DFT results

La$_{6}$In$_{2}$CO [Fm$\bar{3}$m, no. 225] by LDA+U → density of states within about 0.4 eV of the Fermi level 0.620 states/eV per atom
Nb$_{2}$MoReSe$_{8}$ [Pmm2, no. 25], point defect In$_{\mathrm{Mo}}$, 1 in every 4 substituted by rVV10 → density of states within about 0.4 eV of the Fermi level 0.480 states/eV per atom
PdTeI$_{2}$ [P2$_{1}$/m, no. 11] by MS-B86bl → density of states within about 0.4 eV of the Fermi level 0.184 states/eV per atom
MgNi2Si2 [I4/mmm], Ge substituting for Si, 1 in 10 by hybrid DFT (HSE06) → density of states within about 0.4 eV of the Fermi level 0.381 states/eV per atom
Mg3AuN [No. 221], neutral Mg_i, supercell size: 40 atoms by HISS (remark: doubtful) → density of states within about 0.4 eV of the Fermi level 0.256 states/eV per atom
SrMgCu$_{10}$ [Pmmm, no. 47] by hybrid DFT (HSE06) → density of states within about 0.4 eV of the Fermi level 0.268 states/eV per atom
CrRu3 [P63/mmc] by LAK → density of states within about 0.4 eV of the Fermi level 1.084 states/eV per atom
MoCrC [P3m1], neutral Cr vacancy, 27-atom cell by r2SCAN+rVV10 → density of states within about 0.4 eV of the Fermi level 0.639 states/eV per atom
Al$_{2}$PAs [P$\bar{6}$m2, no. 187], point defect S$_{\mathrm{As}}$, 1 in every 9 substituted by r2SCAN+SOC (remark: doubtful) → density of states within about 0.4 eV of the Fermi level 0.088 states/eV per atom
Mn$_{3}$FeB$_{4}$ [Pm, no. 6] by r2SCAN+SOC → density of states within about 0.4 eV of the Fermi level 0.349 states/eV per atom, largest spin moment on one atom 2.409 μB, largest orbital moment on one atom, in size 0.033 μB
Sc3RhGa2 [P4/mmm] by DFT (PBEsol) → density of states within about 0.4 eV of the Fermi level 0.502 states/eV per atom
LaAg$_{2}$Zn [R$\bar{3}$m, no. 166], neutral point defect V$_{\mathrm{Zn}}$, 32 atoms/cell by DFT (r2SCAN) → density of states within about 0.4 eV of the Fermi level 0.643 states/eV per atom